Computed values

Calculations on D019 Fe$_3$Ga [P6$_3$/mmc, no. 194] with TM yield a mean density of states in a window of roughly ±0.2 eV centred on E$_F$ of 0.587 states/eV per atom, a spin polarization near the Fermi level of -27.57 % and a largest single-site spin moment (m$_{max}$) of 2.241 μ_B. As measured, Fe3Ga (Fm-3m) has an ordered moment of 1.5 μB (for Fe, 298 K, site A).
With DFT (PBEsol), we obtain for Si7C [Pm] a mean density of states in a window of roughly ±0.2 eV centred on E$_F$ of 0.095 states/eV per atom.
Calculations on Y$_4$InGaN$_2$ [P$\bar{6}$m2, no. 187] with HSE06 hybrid DFT yield a mean density of states in a window of roughly ±0.2 eV centred on E$_F$ of 0.436 states/eV per atom.
With HSE06 hybrid DFT, we obtain for CuZrP$_2$ [P4/nmm, no. 129] (P = 6 GPa) a mean density of states in a window of roughly ±0.2 eV centred on E$_F$ of 0.255 states/eV per atom.
Calculations on Hf$_3$Sb$_2$ [R$\bar{3}$m, no. 166] with DFT (PBEsol) yield a mean density of states in a window of roughly ±0.2 eV centred on E$_F$ of 0.713 states/eV per atom.
With GW (G₀W₀@PBE), we obtain for TiSi [Cmmm] (+0.5% uniaxial strain along [001]) a mean density of states in a window of roughly ±0.2 eV centred on E$_F$ of 0.528 states/eV per atom and a mean magnitude of the group velocity on the Fermi surface of 4.700 10⁵ m/s.
With rev-vdW-DF2, we obtain for SiCAs$_2$ [Pmn2$_1$, no. 31] a mean density of states in a window of roughly ±0.2 eV centred on E$_F$ of 0.091 states/eV per atom.
Calculations on InSn$_3$ [I$\bar{4}$2d, no. 122] with AM05 yield a mean density of states in a window of roughly ±0.2 eV centred on E$_F$ of 0.423 states/eV per atom.